First-principles data

Task: estimate the r²SCAN with semicore states result for an O atom (bonded to 1 In, 1 Ga and 1 Zn at 1.81 to 2.21 Å) in amorphous InGaZnO4 (a-InGaZnO4) (melt-quench model no. 4, without defects) (remark: such values missed their lab check; a learned potential made the glass).
Answer: electric quadrupole coupling constant C_Q of the O-17 nucleus 4.49 MHz

Task: estimate the ωB97M-V//ωB97X-D3(BJ) result for the gas-phase reaction MoO2Br2 + cyclo[NHSiH2NHSiH2] → MoO2(NHSiH2NHSiH2Br)Br (second reactant: a molecular model of a silazane ring of two Si; surface modeled: silicon nitride).
Answer: κ_Eckart (highest TS, 100 °C) 1, κ_Eckart (highest TS, 200 °C) 1, κ_Eckart (highest TS, 300 °C) 1 and κ_Eckart (highest TS, 400 °C) 1

Q: What does HSE06 hybrid DFT give for O vacancy with added H near the amorphous Al2O3/amorphous In3GaZn2O8 interface (2.6 Å into the a-In3GaZn2O8 from interface 1) (remark: one site in one model; the passivant doesn't stay bonded at the defect; includes a wider rearrangement of the stack; its depth differs with its charge; not checked against measurements)?
A: The binding energy Eb referenced to an isolated H atom, positive for a bound state, for the Fermi level at the conduction band minimum of amorphous In3GaZn2O8 is 3.21 eV.

Q: What does rev-vdW-DF2//r²SCAN+rVV10 give for tetrakis(dimethylamido)hafnium adsorbed on a full inhibitor layer of bis(dimethylamino)dimethylsilane (bound by SiMe2(NMe2)2 → SiC6H17N2* + ½ H2; 1.2 per nm²) on clean platinum (111) surface (simulation cell cross-section 1.67 nm²) (remark: not checked against measurements)?
A: The molecular E_ads, negative for exothermic adsorption is -0.97 eV.